DFT results

amorphous SiO2 with 4.1 OH per nm², reaction [C2H5O]* + MoCl5 → Cl* + [C2H5O]MoCl4 at a full inhibitor layer of ethanol (bound by EtOH + OH* → C2H5O* + H2O; 3.4 per nm²), less one molecule per cell,, 1.45 nm² cell, gas at 10 Pa by transition-state theory on HSE06-D3(BJ)//r2SCAN+rVV10 (remark: not checked against measurements; one patch of a glass that a learned potential made; the slab has a lower form; with estimated vibrations) → lg(k/s⁻¹) for the reaction starting from the adsorbed state, 400 °C 2.3